Relaxed structures from a DFT study of the etch step (*N)2Si(OH)2 + H2O(g) → (*N)Si(OH)3 + *NH (H2O breaking the Si-N back bond; once the site has reacted with 1 H2O) on β-Si3N4(10-10) with 4.5 NH2 and 4.5 NH per nm²

They can include metastable forms, forms that only their symmetry keeps from distorting, and reference structures, such as a clean host or a free molecule. Many lattices were held, and may come from another functional. Learned potentials proposed many of the starting structures, and made any amorphous part.

A slab (33 H, 53 N, 3 O and 36 Si atoms), relaxed in r2SCAN+rVV10 with the first 48 atoms held:
125
Lattice="11.5584 0 0 -1.5723 11.451 0 0 0 25" pbc="T T F"
H 10.96 0.42 6
H 8.77 2.33 6
H 6.58 4.23 6
H 4.39 6.14 6
H 2.2 8.05 6
H 0.01 9.96 6
H 4.84 0.96 7.16
H 2.65 2.87 7.16
H 0.46 4.78 7.16
H 9.83 6.69 7.16
H 7.64 8.6 7.16
H 5.45 10.5 7.16
Si 10.87 0.32 7.48
Si 8.68 2.23 7.48
Si 6.49 4.13 7.48
Si 4.31 6.04 7.48
Si 2.12 7.95 7.48
Si -0.07 9.86 7.48
N 5.23 0.48 7.96
N 9.25 0.66 7.98
N 3.04 2.39 7.96
N 7.06 2.57 7.98
N 0.86 4.29 7.96
N 4.87 4.48 7.98
N 10.23 6.2 7.96
N 2.68 6.39 7.98
N 8.04 8.11 7.96
N 0.49 8.3 7.98
N 5.85 10.02 7.96
N 9.86 10.21 7.98
N 0.35 1.51 8.18
N 9.72 3.42 8.18
N 7.54 5.33 8.18
N 5.35 7.24 8.18
N 3.16 9.15 8.18
N 0.97 11.05 8.18
Si 2 1.19 8.63
Si -0.19 3.1 8.63
Si 9.18 5 8.63
Si 6.99 6.91 8.63
Si 4.8 8.82 8.63
Si 2.61 10.73 8.63
Si 6.14 1.52 9
Si 3.95 3.42 9
Si 1.76 5.33 9
Si -0.43 7.24 9
Si 8.94 9.15 9
Si 6.75 11.06 9
N 7.261 0.613 9.928
N 5.078 2.513 9.932
N 2.882 4.407 9.936
N 0.684 6.312 9.937
N 10.051 8.232 9.953
N 7.856 10.132 9.951
N 2.119 1.313 10.349
N -0.084 3.19 10.364
N 9.279 5.082 10.364
N 7.083 6.984 10.364
N 4.867 8.867 10.383
N 2.759 10.82 10.392
Si 3.272 0.423 11.286
Si 1.048 2.281 11.323
Si 10.423 4.186 11.32
Si 8.225 6.084 11.316
Si 6.029 7.977 11.334
Si 3.896 9.918 11.386
Si 7.419 0.79 11.634
Si 5.236 2.687 11.644
Si 3.027 4.585 11.645
Si 0.824 6.481 11.656
Si 10.18 8.378 11.684
Si 7.991 10.291 11.673
N 2.487 6.188 12.049
N 9.036 0.438 12.115
N 6.874 2.371 12.073
N 4.664 4.248 12.114
H 0.884 8.789 12.143
N 0.231 8.006 12.17
N 9.63 9.966 12.157
N 4.187 1.491 12.31
N 2.002 3.352 12.297
N -0.188 5.246 12.287
N 9.142 7.161 12.283
N 6.936 9.087 12.286
N 4.819 11.05 12.282
N 0.155 1.267 12.417
N 9.557 3.172 12.437
N 7.372 5.072 12.442
N 0.76 10.972 12.388
N 5.189 6.944 12.451
N 3.234 8.96 12.72
Si 10.092 1.577 12.877
H 3.507 1.974 12.9
Si 7.92 3.484 12.876
Si 5.733 5.369 12.891
Si 3.545 7.257 12.896
Si -0.86 11.126 12.861
H 5.195 10.648 13.133
H 1.562 3.587 13.178
H -0.506 5.364 13.239
H 1.295 10.862 13.246
H 9.02 7.081 13.283
H 6.942 8.898 13.28
H 4.63 0.409 13.648
Si 3.013 9.653 14.32
O 2.778 11.26 14.389
N 3.324 6.759 14.536
N 10.042 1.204 14.562
N 7.825 3.121 14.562
N 5.646 5.027 14.582
N -0.721 10.749 14.557
H 2.355 6.774 14.832
H 6.905 3.332 14.94
H 4.714 5.202 14.946
H 0.853 9.434 14.913
H 9.138 1.397 14.981
H 9.946 10.667 15.033
H 10.768 1.622 15.131
H 8.521 3.583 15.136
O 1.722 9.022 15.096
H -0.154 11.41 15.083
H 6.313 5.535 15.152
H 3.867 7.245 15.241
O 4.401 9.337 15.169
H 4.569 9.997 15.848

A slab (33 H, 53 N, 3 O and 36 Si atoms), relaxed in r2SCAN+rVV10 with the first 48 atoms held:
125
Lattice="11.5584 0 0 -1.5723 11.451 0 0 0 25" pbc="T T F"
H 10.96 0.42 6
H 8.77 2.33 6
H 6.58 4.23 6
H 4.39 6.14 6
H 2.2 8.05 6
H 0.01 9.96 6
H 4.84 0.96 7.16
H 2.65 2.87 7.16
H 0.46 4.78 7.16
H 9.83 6.69 7.16
H 7.64 8.6 7.16
H 5.45 10.5 7.16
Si 10.87 0.32 7.48
Si 8.68 2.23 7.48
Si 6.49 4.13 7.48
Si 4.31 6.04 7.48
Si 2.12 7.95 7.48
Si -0.07 9.86 7.48
N 5.23 0.48 7.96
N 9.25 0.66 7.98
N 3.04 2.39 7.96
N 7.06 2.57 7.98
N 0.86 4.29 7.96
N 4.87 4.48 7.98
N 10.23 6.2 7.96
N 2.68 6.39 7.98
N 8.04 8.11 7.96
N 0.49 8.3 7.98
N 5.85 10.02 7.96
N 9.86 10.21 7.98
N 0.35 1.51 8.18
N 9.72 3.42 8.18
N 7.54 5.33 8.18
N 5.35 7.24 8.18
N 3.16 9.15 8.18
N 0.97 11.05 8.18
Si 2 1.19 8.63
Si -0.19 3.1 8.63
Si 9.18 5 8.63
Si 6.99 6.91 8.63
Si 4.8 8.82 8.63
Si 2.61 10.73 8.63
Si 6.14 1.52 9
Si 3.95 3.42 9
Si 1.76 5.33 9
Si -0.43 7.24 9
Si 8.94 9.15 9
Si 6.75 11.06 9
N 7.263 0.622 9.921
N 5.071 2.512 9.935
N 2.876 4.405 9.934
N 0.68 6.317 9.935
N 10.05 8.236 9.948
N 7.856 10.136 9.943
N 2.106 1.26 10.35
N -0.067 3.175 10.362
N 9.301 5.082 10.367
N 7.106 6.991 10.373
N 4.894 8.879 10.391
N 2.745 10.786 10.395
Si 3.256 0.388 11.307
Si 1.052 2.253 11.324
Si 10.435 4.171 11.319
Si 8.242 6.081 11.322
Si 6.042 7.977 11.34
Si 3.895 9.916 11.382
Si 7.426 0.805 11.625
Si 5.223 2.678 11.648
Si 3.018 4.562 11.642
Si 0.817 6.477 11.654
Si 10.181 8.387 11.679
Si 8.011 10.304 11.66
N 2.482 6.174 12.035
N 9.041 0.443 12.087
N 6.865 2.369 12.09
N 4.652 4.239 12.139
H 0.869 8.799 12.136
N 9.641 9.975 12.134
N 4.205 1.463 12.244
N 0.228 8.005 12.17
N 1.973 3.358 12.285
N -0.222 5.268 12.291
N 9.122 7.183 12.312
N 6.953 9.086 12.337
N 4.883 11.012 12.298
N 0.165 1.245 12.415
N 9.566 3.154 12.422
N 7.376 5.06 12.429
N 5.189 6.934 12.446
N 0.778 10.938 12.443
N 3.279 8.951 12.734
H 5.525 10.416 12.829
Si 10.104 1.563 12.876
Si 7.935 3.477 12.879
Si 5.739 5.361 12.88
Si 3.534 7.244 12.878
Si -0.852 11.122 12.919
H 7.471 8.547 13.029
H 4.03 1.417 13.239
H 2.178 3.017 13.216
H 0.022 4.897 13.199
H 9.47 6.754 13.161
H 1.33 10.731 13.27
H 5.417 0.116 13.712
Si 3.265 9.636 14.366
O 3.207 11.255 14.398
N 10.062 1.177 14.543
N 3.142 6.789 14.509
N 7.875 3.127 14.561
N 5.668 5.03 14.575
H 2.622 5.933 14.63
H 5.408 9.038 14.631
N -0.761 10.899 14.614
H 9.189 1.335 15.028
H 6.979 3.336 14.988
H 4.748 5.043 14.99
H 0.016 10.354 14.973
H 10.864 1.415 15.111
H 8.619 3.527 15.12
H 1.775 8.276 15.133
H 9.95 10.726 15.131
H 6.303 5.557 15.164
O 4.599 9.07 15.155
O 1.915 9.233 15.191
H 3.731 7.017 15.297

A slab (33 H, 53 N, 3 O and 36 Si atoms), relaxed in r2SCAN+rVV10 with the first 48 atoms held:
125
Lattice="11.5584 0 0 -1.5723 11.451 0 0 0 25" pbc="T T F"
H 10.96 0.42 6
H 8.77 2.33 6
H 6.58 4.23 6
H 4.39 6.14 6
H 2.2 8.05 6
H 0.01 9.96 6
H 4.84 0.96 7.16
H 2.65 2.87 7.16
H 0.46 4.78 7.16
H 9.83 6.69 7.16
H 7.64 8.6 7.16
H 5.45 10.5 7.16
Si 10.87 0.32 7.48
Si 8.68 2.23 7.48
Si 6.49 4.13 7.48
Si 4.31 6.04 7.48
Si 2.12 7.95 7.48
Si -0.07 9.86 7.48
N 5.23 0.48 7.96
N 9.25 0.66 7.98
N 3.04 2.39 7.96
N 7.06 2.57 7.98
N 0.86 4.29 7.96
N 4.87 4.48 7.98
N 10.23 6.2 7.96
N 2.68 6.39 7.98
N 8.04 8.11 7.96
N 0.49 8.3 7.98
N 5.85 10.02 7.96
N 9.86 10.21 7.98
N 0.35 1.51 8.18
N 9.72 3.42 8.18
N 7.54 5.33 8.18
N 5.35 7.24 8.18
N 3.16 9.15 8.18
N 0.97 11.05 8.18
Si 2 1.19 8.63
Si -0.19 3.1 8.63
Si 9.18 5 8.63
Si 6.99 6.91 8.63
Si 4.8 8.82 8.63
Si 2.61 10.73 8.63
Si 6.14 1.52 9
Si 3.95 3.42 9
Si 1.76 5.33 9
Si -0.43 7.24 9
Si 8.94 9.15 9
Si 6.75 11.06 9
N 7.256 0.61 9.933
N 5.078 2.517 9.928
N 2.871 4.4 9.948
N 0.689 6.319 9.945
N 10.05 8.228 9.94
N 7.861 10.143 9.937
N 2.07 1.219 10.379
N -0.086 3.167 10.364
N 9.296 5.089 10.364
N 7.109 7.001 10.364
N 4.931 8.915 10.356
N 2.709 10.836 10.397
Si 1.028 2.249 11.332
Si 10.421 4.175 11.317
Si 8.237 6.093 11.317
Si 6.045 7.992 11.324
Si 3.888 9.931 11.304
Si 3.239 0.402 11.381
Si 7.41 0.781 11.646
Si 5.235 2.692 11.636
Si 8.019 10.303 11.645
Si 3.01 4.545 11.67
Si 0.824 6.462 11.674
Si 10.192 8.373 11.663
N 9.034 0.429 12.115
N 6.869 2.361 12.083
N 4.657 4.24 12.135
N 2.469 6.13 12.127
N 9.675 9.98 12.065
N 0.23 7.998 12.172
H 0.916 8.754 12.17
N 4.218 1.49 12.267
N 1.97 3.327 12.287
N -0.23 5.258 12.293
N 9.128 7.186 12.305
N 6.963 9.096 12.301
N 4.828 11 12.311
N 9.54 3.169 12.42
N 7.357 5.073 12.413
N 5.175 6.951 12.407
N 3.146 8.883 12.436
N 0.134 1.264 12.451
N 0.827 11.067 12.726
Si 10.067 1.586 12.895
Si 7.908 3.496 12.864
Si 5.724 5.388 12.875
Si 3.531 7.282 12.858
H 5.428 10.389 12.873
Si -0.9 11.127 12.903
H 7.323 8.645 13.135
H 3.854 1.731 13.181
H -0.013 4.909 13.217
H 9.46 6.767 13.166
H 2.023 3.095 13.272
H 2.989 9.368 13.317
H 3.791 11.281 13.632
Si 1.602 11.032 14.309
O 3.212 11.009 14.4
N 9.933 1.316 14.59
N 7.773 3.208 14.562
N 5.599 5.139 14.583
N 3.333 7.1 14.568
N -1.215 10.709 14.565
H 9.354 10.536 14.706
H 6.84 3.42 14.91
H 4.689 5.442 14.931
H 2.366 7.203 14.864
O 2.645 0.998 15.011
H 9.026 1.599 14.954
H 8.439 3.724 15.127
H 6.305 5.634 15.118
H 3.873 7.756 15.125
H 0.221 9.607 15.115
H 10.659 1.746 15.152
O 1.195 9.699 15.154
H -0.961 11.426 15.236
H 3.147 1.239 15.796
